First-principles data

* amorphous indium gallium zinc oxide with an atomic ratio of In:Ga:Zn = 2:1:1, O atom (bonded to 3 In; 2.93 Å from the defect) at an O vacancy holding one H (charge -1; as H on metal; the missing O was bonded to 3 In and 1 Zn; nearest metals In at 2.0 Å, In at 2.1 Å, Zn at 2.3 Å, In at 2.5 Å and Zn at 3.3 Å): r²SCAN (remark: not checked against measurements; a learned potential made the glass; it may ionize in a larger cell; metals trap two of the electrons, and in HSE06 such forms are almost never as stable as charge +1; includes a lasting rearrangement of the glass; without the cell's charged background, about 0.2 eV higher per unit of positive charge; with the core hole its sign may differ) initial-state O 1s binding-energy shift (relative to its element's mean in the defect-free film) -0.47 eV, initial-state O 1s binding-energy shift (relative to the same atom without the defect) 0.08 eV
* a-InGaZnO4 at a low density of 4.75 g/cm³, O atom (of a hydroxyl; neighbours Zn at 2.09 Å (which has 4 O), Zn at 2.11 Å (4 O), In at 2.26 Å (6 O); H at 0.975 Å; 0.98 Å from the defect) at interstitial H (charge +1; as a hydroxyl; nearest metals Zn at 2.4 Å, In at 2.5 Å, Zn at 2.6 Å, Ga at 3.3 Å and Ga at 3.7 Å): r²SCAN (remark: not checked against measurements; a learned potential made the glass; without the cell's charged background, about 0.2 eV higher per unit of positive charge; with the core hole its sign may differ) initial-state O 1s binding-energy shift (relative to its element's mean in the defect-free film) 0.93 eV, initial-state O 1s binding-energy shift (relative to the same atom without the defect) 1.69 eV
* amorphous indium gallium zinc oxide with an atomic ratio of In:Ga:Zn = 1:3:2, O atom (neighbours Ga at 1.84 Å (which has 4 O), Zn at 1.88 Å (4 O), Ga at 1.91 Å (5 O); 3.22 Å from the defect) at interstitial H (charge -1; as H on metal; nearest metals Zn at 1.9 Å, In at 1.9 Å, Ga at 2.6 Å, In at 2.8 Å and Zn at 2.8 Å): r²SCAN (remark: not checked against measurements; a learned potential made the glass; usually not the lowest form at this charge; includes a lasting rearrangement of the glass; without the cell's charged background, about 0.2 eV higher per unit of positive charge; with the core hole its sign may differ) initial-state O 1s binding-energy shift (relative to its element's mean in the defect-free film) 0.03 eV, initial-state O 1s binding-energy shift (relative to the same atom without the defect) -0.33 eV
* amorphous In-Ga-Zn oxide (In:Ga:Zn = 1:2:1), O atom (bonded to 1 In and 2 Ga; 3.94 Å from the defect) at an O vacancy (charge +2; the missing O was bonded to 1 Ga and 3 Zn; nearest metals Zn at 2.2 Å, Zn at 2.4 Å, Ga at 2.7 Å, Zn at 2.9 Å and In at 3.5 Å): r²SCAN (remark: not checked against measurements; a learned potential made the glass; without the cell's charged background, about 0.2 eV higher per unit of positive charge; with the core hole its sign may differ) initial-state O 1s binding-energy shift (relative to its element's mean in the defect-free film) -0.01 eV, initial-state O 1s binding-energy shift (relative to the same atom without the defect) 0.19 eV